Simulation summary

With DFT-HSE06, we obtain for fluorine substituting for oxygen in amorphous indium gallium oxide with In:Ga = 3:1 (at an O site originally bonded to In at 2.14 Å, In at 2.19 Å, In at 2.28 Å) (remark: a learned potential made the glass; not checked against measurements; one site in one model) a reaction energy of filling the O vacancy (negative if favourable) (from ½F2, charge 0 when empty and +1 when filled, Fermi level at the conduction band minimum) of -4.88 eV and a reaction energy of filling the O vacancy (negative if favourable) (from ½F2, charge +2 when empty and +1 when filled, Fermi level at the conduction band minimum) of -4.56 eV.

Calculations on substitutional F at the O site in amorphous InGaZnO4 (at an O site originally bonded to Ga at 1.86 Å, Zn at 1.97 Å, In at 2.21 Å) with HSE06 (relaxed in HSE06) (remark: a learned potential made the glass; not checked against measurements; one site in one model) yield a reaction energy of filling the O vacancy (negative if favourable) (from ½F2, charge 0 when empty and +1 when filled, Fermi level at the conduction band minimum) of -4.49 eV and a reaction energy of filling the O vacancy (negative if favourable) (from ½F2, charge +2 when empty and +1 when filled, Fermi level at the conduction band minimum) of -4.71 eV.

Calculations on N_O in amorphous In-Ga-Zn-O (In:Ga:Zn = 1:2:1) (at an O site originally bonded to Zn at 1.93 Å, Zn at 1.94 Å, Zn at 2.01 Å, Ga at 2.02 Å) with DFT-HSE06 (remark: a learned potential made the glass; not checked against measurements, and a related check on crystals missed; one site in one model) yield a reaction energy of filling the O vacancy (negative if favourable) (from ½N2, charge 0 when empty and -1 when filled, Fermi level at the conduction band minimum) of 0.69 eV and a reaction energy of filling the O vacancy (negative if favourable) (from ½N2, charge +2 when empty and -1 when filled, Fermi level at the conduction band minimum) of 0.95 eV.

Calculations on F_O in amorphous In-Ga-Zn-O (In:Ga:Zn = 1:4:1) (at an O site originally bonded to Ga at 1.91 Å, Zn at 1.92 Å, In at 2.44 Å) with DD-PBE0 (remark: a learned potential made the glass; not checked against measurements; one site in one model) yield a reaction energy of filling the O vacancy (negative if favourable) (from ½F2, charge 0 when empty and +1 when filled, Fermi level at the conduction band minimum) of -4.32 eV and a reaction energy of filling the O vacancy (negative if favourable) (from ½F2, charge +2 when empty and +1 when filled, Fermi level at the conduction band minimum) of -4.96 eV.

With DFT-r2SCAN, we obtain for fluorine substituting for oxygen in amorphous indium gallium oxide with In:Ga = 1:2 (at an O site originally bonded to Ga at 1.88 Å, Ga at 1.91 Å, Ga at 1.95 Å) (remark: a learned potential made the glass; not checked against measurements; one site in one model) a reaction energy of filling the O vacancy (negative if favourable) (from ½F2, charge 0 when empty and +1 when filled, Fermi level at the conduction band minimum) of -4.95 eV and a reaction energy of filling the O vacancy (negative if favourable) (from ½F2, charge +2 when empty and +1 when filled, Fermi level at the conduction band minimum) of -4.77 eV.

With HSE06 (relaxed in HSE06), we obtain for fluorine substituting for oxygen in amorphous indium zinc oxide with In:Zn = 1:3 (at an O site originally bonded to Zn at 1.93 Å, Zn at 2.02 Å, Zn at 2.03 Å, In at 2.11 Å) (remark: a learned potential made the glass; not checked against measurements; one site in one model) a reaction energy of filling the O vacancy (negative if favourable) (from ½F2, charge +2 when empty and +1 when filled, Fermi level at the conduction band minimum) of -4.32 eV.

With DFT-HSE06, we obtain for F_O in amorphous In-Ga-Zn-O (In:Ga:Zn = 1:3:2) (mean over sites) (remark: a learned potential made the glass; not checked against measurements) a reaction energy of filling the O vacancy (negative if favourable) (from ½F2, charge 0 when empty and +1 when filled, Fermi level at the conduction band minimum) of -3.86 eV and a reaction energy of filling the O vacancy (negative if favourable) (from ½F2, charge +2 when empty and +1 when filled, Fermi level at the conduction band minimum) of -4.58 eV.

With HISS, we obtain for Cl on O's site in amorphous In-Ga-Zn oxide (In:Ga:Zn = 2:1:2) (at an O site originally bonded to Ga at 1.80 Å, Zn at 1.96 Å, In at 2.10 Å) (remark: a learned potential made the glass; not checked against measurements; one site in one model) a reaction energy of filling the O vacancy (negative if favourable) (from ½Cl2, charge 0 when empty and +1 when filled, Fermi level at the conduction band minimum) of -1.22 eV and a reaction energy of filling the O vacancy (negative if favourable) (from ½Cl2, charge +2 when empty and +1 when filled, Fermi level at the conduction band minimum) of -2.58 eV.

Calculations on N_O in amorphous In-Ga-Zn-O (In:Ga:Zn = 1:1:2) (at an O site originally bonded to Zn at 1.97 Å, In at 2.12 Å, In at 2.17 Å, In at 2.30 Å) with DFT-HSE06 (remark: a learned potential made the glass; not checked against measurements, and a related check on crystals missed; one site in one model) yield a reaction energy of filling the O vacancy (negative if favourable) (from ½N2, charge 0 when empty and -1 when filled, Fermi level at the conduction band minimum) of 0.26 eV and a reaction energy of filling the O vacancy (negative if favourable) (from ½N2, charge +2 when empty and -1 when filled, Fermi level at the conduction band minimum) of 0.43 eV.

With DFT-HSE06, we obtain for nitrogen substituting for oxygen in amorphous indium zinc oxide with In:Zn = 1:1 (at an O site originally bonded to Zn at 1.96 Å, In at 2.02 Å, In at 2.14 Å) (remark: a learned potential made the glass; not checked against measurements, and a related check on crystals missed; one site in one model) a reaction energy of filling the O vacancy (negative if favourable) (from ½N2, charge 0 when empty and -1 when filled, Fermi level at the conduction band minimum) of 1.40 eV and a reaction energy of filling the O vacancy (negative if favourable) (from ½N2, charge +2 when empty and -1 when filled, Fermi level at the conduction band minimum) of 1.63 eV.

With DFT-r2SCAN, we obtain for F_O in amorphous In-Ga-Zn-O (In:Ga:Zn = 4:2:3) (at an O site originally bonded to Ga at 1.88 Å, Zn at 2.05 Å, Zn at 2.06 Å, In at 2.41 Å) (remark: a learned potential made the glass; not checked against measurements; one site in one model) a reaction energy of filling the O vacancy (negative if favourable) (from ½F2, charge 0 when empty and +1 when filled, Fermi level at the conduction band minimum) of -4.77 eV and a reaction energy of filling the O vacancy (negative if favourable) (from ½F2, charge +2 when empty and +1 when filled, Fermi level at the conduction band minimum) of -4.64 eV.

With DFT-HSE06, we obtain for nitrogen substituting for oxygen in amorphous indium gallium oxide with In:Ga = 1:1 (at an O site originally bonded to Ga at 1.88 Å, Ga at 1.93 Å, In at 2.17 Å) (remark: a learned potential made the glass; not checked against measurements, and a related check on crystals missed; one site in one model) a reaction energy of filling the O vacancy (negative if favourable) (from ½N2, charge 0 when empty and -1 when filled, Fermi level at the conduction band minimum) of 0.30 eV and a reaction energy of filling the O vacancy (negative if favourable) (from ½N2, charge +2 when empty and -1 when filled, Fermi level at the conduction band minimum) of 1.02 eV.